Computed values

When AuRbF6 (space group No. 148) is calculated with SevenNet-0+D3(BJ) (machine-learned potential), the minimum optical phonon frequency ω_min at the Γ point (imaginary modes negative) is 69.01 cm^-1.